Formula	Symmetry	System	Functional	Remark	Result
adsorbed layer of Cl atoms on Si-terminated TaSi2(10-12)	-	supercell area of 1.53 nm²	optB88-vdW//rev-vdW-DF2	not checked against measurements; the surface itself rearranges	mean energy of formation per adsorbate from Cl2(g) at 7.9 per nm² -2.01 eV; mean energy of formation per adsorbate from Cl2(g) at 11.1 per nm² -1.80 eV
InGaZnO4	P2/m	Al on Ga's site next to a vacancy of O, with its cations ordered, on the O site with 2 Ga + 2 Zn neighbours at a mean 1.99 Å, net spin 1 μB at charge +1 and 0 μB at charge 0, in a metastable form at charge +1	HSE06 + one-dimensional multiphonon theory	one charge is never the lowest (negative U); the pair isn't bound at some charges; other routes probably dominate; such values missed their lab check badly, and real capture can be far faster	hole capture cross section by direct multiphonon emission at room temperature for the defect in charge state 0 8.1e-19 cm²; hole capture cross section by direct multiphonon emission at 150 K for the defect in charge state 0 2e-19 cm²; hole capture cross section by direct multiphonon emission at 450 K for the defect in charge state 0 2.2e-18 cm²; nonradiative hole capture coefficient at room temperature, direct multiphonon emission, for a centre initially in charge state 0 6.6e-12 cm³/s; apparent activation energy E_σ for hole capture at charge 0, from the cross-section near 300 K 0.06 eV
amorphous mixed oxide of indium, gallium and zinc in the atomic proportions 2:1:2	-	In atom (neighbours O at 2.09, 2.14 and 2.15 Å; nearest metal Ga at 2.95 Å; 1.79 Å from the defect) with the most spin in its sphere at an O vacancy holding one H (charge 0; as H on metal; the missing O was bonded to 2 In and 1 Ga; nearest metals Ga at 1.6 Å, In at 1.8 Å, In at 3.2 Å, Ga at 3.2 Å and Zn at 3.5 Å)	r2SCAN	not checked against measurements; a learned potential made the glass; this method's Ga and In couplings were 30 to 70% too small in two measured radicals; the isotropic part lacks core polarization; this form is never the stable one in HSE06	a_iso(¹¹⁵In) 5437 MHz; A_min(¹¹⁵In) (hyperfine principal value of smallest magnitude) 5338 MHz; ¹¹⁵In hyperfine coupling tensor principal component (intermediate in magnitude) 5340 MHz; principal hyperfine parameter A_ii of ¹¹⁵In (largest in magnitude) 5634 MHz
V–Cu pair (neutral atoms, isolated)	-	lowest-energy state found, classical scattering from the repulsive branch, as a function of c.m. collision energy	scalar-relativistic ωB97M-V	not checked against measurements	elastic momentum-transfer cross section Q_m at 100 eV 3.20 Å²; elastic momentum-transfer cross section Q_m at 300 eV 1.95 Å²; elastic momentum-transfer cross section Q_m at 1000 eV 1.04 Å²; elastic momentum-transfer cross section Q_m at 3000 eV 0.542 Å²
the CsCl-type NiAl(110) / 3.4 O atoms per nm² / CsCl-type NiAl(110) junction	-	listed from the bottom up, close-packed rows parallel	r2SCAN	this method missed its lab check; an idealized interface; it has moments that may be an artifact	work of separation along the weakest cleavage plane 2.88 J/m2
GaAl7N8	#8	interstitial W atom, atomically ordered alloy, each species in equilibrium with its pure elemental phase	r²SCAN with HSE06 band edges	a lower state may be missing; not checked against measurements	defect formation energy at mid-gap 10.14 eV; preferred defect charge q with the electron chemical potential at mid-gap 2 e
CH2C(O)CHC(CH2)O* ⟶ CH2CCHC(CH2)O* + O* at the Si-terminated (011) facet of PtSi (lattice constants b < a < c)	-	-	r²SCAN+rVV10//rev-vdW-DF2	not checked against measurements; the surface itself rearranges	Δ_rE for separately adsorbed species 0.54 eV
bare tungsten(110)	-	tricarbonyl(cycloheptatriene)molybdenum adsorbed on a full inhibitor layer of trimethoxy(propyl)silane (bound by Si(nPr)(OMe)3 → SiC5H13O2* + CH2O* + ½ H2; 2.0 per nm²), surface cell area 1.48 nm²	transition-state theory on rev-vdW-DF2//r²SCAN+rVV10	not checked against measurements; with estimated vibrations	E_a(molecular desorption, 250 °C) in the Arrhenius rate law 0.66 eV; lg(k_des/s⁻¹), molecular desorption, T = 150 °C 10.1; lg(k_des/s⁻¹), molecular desorption, T = 250 °C 11.6; lg(k_des/s⁻¹), molecular desorption, T = 350 °C 12.6
gaseous CH2OH	-	name: hydroxymethyl radical	CCSD(T)//ωB97X-D3(BJ)	not checked against measurements; the ion is at best metastable	vertical detachment energy of the anion 0.62 eV
amorphous Si3N4 with 4.3 NH2 and 4.3 NH per nm²	-	reaction NH2* + benzotriazole → C6H4N3* + NH3, 1.16 nm² cell, gas at 10 Pa	transition-state theory on rev-vdW-DF2//r²SCAN+rVV10	this method missed its lab check on sticking probabilities; its edge-sharing tetrahedra may be unusually reactive; one patch of a glass that a learned potential made; the saddle may be that of another motion; the slab has a lower form	Arrhenius activation energy referenced to the adsorbed state at 250 °C 1.14 eV; log k (base 10, k in s⁻¹) for the surface reaction from the adsorbed state at 250 °C 1.9; log10 of the backward rate constant (s⁻¹) at 250 °C 4.2; lg of the reactive collision probability at the surface at 250 °C -6.3
amorphous Al2O3 with 7.2 OH per nm²	-	reaction Mo(CO)6 → Mo(CO)5* + CO at a full inhibitor layer of hexafluoroacetylacetone (enol) (bound by Hhfac + OH* → C5HO2F6* + H2O; 2.7 per nm²), less one molecule per cell,, 1.11 nm² cell	ωB97M-V//r²SCAN+rVV10	not checked against measurements; an unconfirmed saddle; one patch of a glass that a learned potential made; the slab has a lower form	apparent barrier (transition state vs. separated reactants) 1.25 eV; transition-state energy relative to the adsorbed state 1.84 eV
AlHI2(ads) → AlI2(ads) + H(ads) on CoAl(110) with mixed Al/Co termination	-	-	r²SCAN+rVV10//rev-vdW-DF2	the same calculation in rev-vdW-DF2 missed its lab check; only an estimate, as no saddle converged; the slab's lower magnetic state isn't used	transition-state energy relative to the gas-phase reactant -3.42 eV
hydroxylated m-ZrO2(-111) with 4.5 bridging OH/nm²	-	tricarbonyl(trimethylenemethane)ruthenium adsorbed on a full inhibitor layer of acetic acid (bound by AcOH + OH* → C2H3O2* + H2O; 4.5 per nm²), less one molecule per cell,, surface cell area 1.33 nm²	transition-state theory on HSE06-D3(BJ)//r²SCAN+rVV10	not checked against measurements; with estimated vibrations	E_a(molecular desorption, 250 °C) in the Arrhenius rate law 0.89 eV; lg(k_des/s⁻¹), molecular desorption, T = 150 °C 6.9; lg(k_des/s⁻¹), molecular desorption, T = 250 °C 9.0; lg(k_des/s⁻¹), molecular desorption, T = 350 °C 10.3
N diffusion along the Σ5(310)[001] symmetric tilt GB in bcc Mo	-	-	PBEsol	the same calculation in r2SCAN missed its lab check	activation energy for migration of interstitial N along [001] 1.18 eV; activation energy for migration of interstitial N along [1-30] 1.23 eV
the reaction PF2* → PF* + F* on Ni/Si-terminated NiSi(010) (axes b < a < c)	-	-	harmonic transition-state theory on r²SCAN+rVV10//rev-vdW-DF2	the same calculation in rev-vdW-DF2 missed its lab check on barriers	log₁₀ of the forward rate constant k_f (s⁻¹) at 200 °C 10.6; log₁₀ of the forward rate constant k_f (s⁻¹) at 300 °C 11.0; log₁₀ of the forward rate constant k_f (s⁻¹) at 400 °C 11.2; lg(k_rev/s⁻¹) at 300 °C, site-normalised, unit coverages -2.5
Ga2O3 with an amorphous structure	-	O atom (bonded to 3 Ga; 2.96 Å from the defect) at an O vacancy (charge 0; the missing O was bonded to 3 Ga; nearest metals Ga at 1.5 Å, Ga at 1.7 Å, Ga at 2.0 Å, Ga at 2.8 Å and Ga at 3.1 Å)	HSE06 on r²SCAN geometries	such values missed their lab check; a learned potential made the glass	¹⁷O quadrupolar coupling constant C_Q 5.33 MHz
scission of surface-bound Ti(NH2)F2 into surface-bound TiF2 and NH2 on the N/Ti termination of TiN(100)	-	-	optB88-vdW//rev-vdW-DF2	the same calculation in rev-vdW-DF2 missed its lab check	barrier height from the adsorbed reactant to the transition state 1.26 eV
bare Si(001) slab with the (2×1) reconstruction	-	band of the bend of SiH bonded to two Si and Sn (the higher in wavenumber of 2 such; one mode per cell) at the reacting site after the step SiH4(g) → SiH3* + H* (at the two atoms of one dimer (bare Si and bare Sn)), 2.4 nm² surface cell	rev-vdW-DF2	not checked against measurements; the product may have lower forms	per-cell infrared absorption intensity for light polarized normal to the surface 0.0 km/mol
gaseous [IrCl(PF3)2]2	-	-	ωB97M-V//PBE0-D3(BJ)	-	ground-state spin multiplicity (2S+1) 1
I on S's site in free-standing monolayer 1T-HfS2	-	-	HSE06	such sites, shapes and spins missed their lab check	overall spin moment when the charge is +1 0.0 μB; I–Hf bond length to the nearest neighbor (q = +1) 3.04 Å; Bader charge of I for the defect in charge state +1 -0.55 e
bcc Mo(110) / CrB-type ZrAl(001) junction	-	from bottom to top, interface supercell of 14:5 surface cells, strain no more than 2.1%, close-packed rows 7° off those of the crystal before	RPBE	the same calculation in r2SCAN missed its lab check; an idealized interface; a lower structure may exist	W_ad of the Mo/ZrAl interface with Mo below 3.29 J/m2
AsGaIn≡As• defect near the interface of Al2O3 on As-ended In0.5Ga0.5As(001)	-	0.9 Å into the In0.5Ga0.5As from its upper (001) interface with Al2O3, arsenic-terminated (interface 1)	HSE06	one site in one model	total spin magnetisation in charge state -1 0.00 μB; nearest-neighbour distance of the As atom (As–Ga), q = -1 2.514 Å; IAO partial charge on As (charge state -1) -0.21 e
the reaction SiHCl2* → SiHCl* + Cl* on Co/Si-terminated CoSi(100)	-	-	harmonic transition-state theory on RPBE//rev-vdW-DF2	-	log₁₀ of the forward rate constant k_f (s⁻¹) at 200 °C 10.7; log₁₀ of the forward rate constant k_f (s⁻¹) at 300 °C 11.0; log₁₀ of the forward rate constant k_f (s⁻¹) at 400 °C 11.3; lg(k_rev/s⁻¹) at 300 °C, site-normalised, unit coverages 12.1
N_O defect in amorphous In2O3	-	at an O site with original In–O bond lengths of 2.12, 2.15, 2.17 and 2.47 Å	DD-PBE0	a learned potential made the glass; not checked against measurements, and a related check on crystals missed; one site in one model	reaction energy for filling the oxygen vacancy with ½N2 (charge state 0 → -1, Fermi level at the CBM, negative if favorable) 0.81 eV; reaction energy for filling the oxygen vacancy with ½N2 (charge state +2 → -1, Fermi level at the CBM, negative if favorable) 1.05 eV